DFT results

BaSbAs [Amm2, #38], at 3 GPa by vdW-DF (remark: doubtful) => near-Fermi-level density of states (DOS, window half-width ≈ 0.2 eV) 0.296 states/eV per atom
Mo5Ru [P4/mmm, #123] by HSE06 hybrid DFT => near-Fermi-level density of states (DOS, window half-width ≈ 0.2 eV) 0.753 states/eV per atom
TaTiC [Cm, #8], on the lattice of TaVC by HISS => near-Fermi-level density of states (DOS, window half-width ≈ 0.2 eV) 0.326 states/eV per atom
Ga3SbN3As [P3m1, #156] by r2SCAN meta-GGA => near-Fermi-level density of states (DOS, window half-width ≈ 0.2 eV) 0.112 states/eV per atom
Hf4Al2CN [P-3m1, #164] by r2SCAN meta-GGA => near-Fermi-level density of states (DOS, window half-width ≈ 0.2 eV) 0.348 states/eV per atom
AlZr [P-3m1, #164] by LAK => near-Fermi-level density of states (DOS, window half-width ≈ 0.2 eV) 0.545 states/eV per atom, avg. Fermi velocity v_F 5.499 10⁵ m/s
Ca2CoO3 [Immm, #71] by PBEsol+SOC => near-Fermi-level density of states (DOS, window half-width ≈ 0.2 eV) 0.568 states/eV per atom, largest local spin magnetic moment μ_spin 1.248 Bohr magnetons, max. abs. orbital moment on a single atom 0.138 Bohr magnetons
Sc2Zn2Sn [Cmmm, #65] by DFT-LDA => near-Fermi-level density of states (DOS, window half-width ≈ 0.2 eV) 0.906 states/eV per atom
ScSn [Cmcm] by HSE06 hybrid DFT => near-Fermi-level density of states (DOS, window half-width ≈ 0.2 eV) 0.440 states/eV per atom, avg. Fermi velocity v_F 5.611 10⁵ m/s
LaMnCoP2 [I-4m2], on the lattice of SrMnCoP2 by GGA-PBEsol => near-Fermi-level density of states (DOS, window half-width ≈ 0.2 eV) 0.774 states/eV per atom
TiVCSi [Pmm2, #25] by DFT-LDA => near-Fermi-level density of states (DOS, window half-width ≈ 0.2 eV) 0.662 states/eV per atom
LaNiSi2 [R-3m, #166] by HISS => near-Fermi-level density of states (DOS, window half-width ≈ 0.2 eV) 0.291 states/eV per atom, avg. Fermi velocity v_F 7.205 10⁵ m/s
TaMoNiPt [Pmmm, #47] by GGA-PBEsol => near-Fermi-level density of states (DOS, window half-width ≈ 0.2 eV) 0.753 states/eV per atom, avg. Fermi velocity v_F 3.767 10⁵ m/s, arithmetic mean of the Voigt and Reuss shear moduli 115.6 GPa, VRH-averaged elastic modulus E 302.7 GPa, Poisson's ratio (Hill) 0.309, isotropic aggregate V_P 5.225 km/s
TiTaW2Si2 [Fmm2] by AM05 => near-Fermi-level density of states (DOS, window half-width ≈ 0.2 eV) 0.759 states/eV per atom
SrCu2Ga3 [P6/mmm], on the lattice of SrPd2Ga3 by HSEsol => near-Fermi-level density of states (DOS, window half-width ≈ 0.2 eV) 0.287 states/eV per atom
hexagonal close-packed Ru by vdW-DF3-opt2 => near-Fermi-level density of states (DOS, window half-width ≈ 0.2 eV) 0.813 states/eV per atom, avg. Fermi velocity v_F 6.480 10⁵ m/s
In5N2P2As [R3m, #160] by vdW-DF3-opt1 => near-Fermi-level density of states (DOS, window half-width ≈ 0.2 eV) 0.081 states/eV per atom
SnVAsO6 [P312, #149] by SOGGA (remark: not the ground state) => near-Fermi-level density of states (DOS, window half-width ≈ 0.2 eV) 0.427 states/eV per atom, spin polarisation in the vicinity of the Fermi level 81.76 %, largest local spin magnetic moment μ_spin 1.433 Bohr magnetons
HfAg2In [P2/m, #10] by BEEF-vdW => near-Fermi-level density of states (DOS, window half-width ≈ 0.2 eV) 0.492 states/eV per atom, avg. Fermi velocity v_F 5.063 10⁵ m/s
VTe2 [P-3m1, #164] by BEEF-vdW => near-Fermi-level density of states (DOS, window half-width ≈ 0.2 eV) 0.826 states/eV per atom, avg. Fermi velocity v_F 1.690 10⁵ m/s, spin polarisation in the vicinity of the Fermi level 74.71 %, largest local spin magnetic moment μ_spin 1.362 Bohr magnetons
CdNbPt2 [P4/mmm, #123] by r2SCAN meta-GGA => near-Fermi-level density of states (DOS, window half-width ≈ 0.2 eV) 0.384 states/eV per atom, avg. Fermi velocity v_F 6.500 10⁵ m/s
Hf2NbZn [P4/mmm, #123] by DFT-LDA => near-Fermi-level density of states (DOS, window half-width ≈ 0.2 eV) 1.031 states/eV per atom, avg. Fermi velocity v_F 3.681 10⁵ m/s
Zr2S2SeTe [P3m1, #156], +1% biaxial strain in the (0001) plane by rVV10 => near-Fermi-level density of states (DOS, window half-width ≈ 0.2 eV) 0.280 states/eV per atom, strain energy per atom 1.732 meV per atom, mean in-plane stress σ_∥ (positive = tensile) 1.011 GPa
YCuP2 [I-4m2, #119] by r2SCAN meta-GGA => near-Fermi-level density of states (DOS, window half-width ≈ 0.2 eV) 0.208 states/eV per atom, avg. Fermi velocity v_F 4.871 10⁵ m/s
LaHfN2 [R-3m] by HSE06 hybrid DFT => near-Fermi-level density of states (DOS, window half-width ≈ 0.2 eV) 0.218 states/eV per atom, avg. Fermi velocity v_F 8.522 10⁵ m/s
IrPdSi [F-43m, #216] by DFT-LDA => near-Fermi-level density of states (DOS, window half-width ≈ 0.2 eV) 0.342 states/eV per atom, avg. Fermi velocity v_F 8.698 10⁵ m/s, arithmetic mean of the Voigt and Reuss shear moduli 87.57 GPa, VRH-averaged elastic modulus E 234.7 GPa, single-crystal elastic constant C11 433.1 GPa, single-crystal elastic constant C12 150.1 GPa
Nb2TiSiC4 [P3m1] by r2SCAN meta-GGA => near-Fermi-level density of states (DOS, window half-width ≈ 0.2 eV) 0.447 states/eV per atom
CaLiYIn [F-43m] by HSE12s+SOC => near-Fermi-level density of states (DOS, window half-width ≈ 0.2 eV) 0.520 states/eV per atom, avg. Fermi velocity v_F 4.438 10⁵ m/s, arithmetic mean of the Voigt and Reuss shear moduli 29.32 GPa, VRH-averaged elastic modulus E 70.40 GPa, single-crystal elastic constant C11 64.36 GPa, single-crystal elastic constant C12 26.60 GPa
A15 Mo3Sn [Pm-3n] by LDA (VWN) => near-Fermi-level density of states (DOS, window half-width ≈ 0.2 eV) 0.611 states/eV per atom
LaPtAs [I4_1md, #109], -1.5% biaxial strain in the (110) plane by GGA-PBEsol => near-Fermi-level density of states (DOS, window half-width ≈ 0.2 eV) 0.485 states/eV per atom, strain energy per atom 6.322 meV per atom, mean in-plane stress σ_∥ (positive = tensile) -3.121 GPa
Nb2B [R-3m], on the lattice of Zr2B by GGA-PBEsol => near-Fermi-level density of states (DOS, window half-width ≈ 0.2 eV) 1.153 states/eV per atom
Mo3Zn [Pm-3n] by GGA-PBEsol (remark: doubtful: the average over energy may be far from the value at the Fermi level itself, and can even change the other way) => near-Fermi-level density of states (DOS, window half-width ≈ 0.2 eV) 0.656 states/eV per atom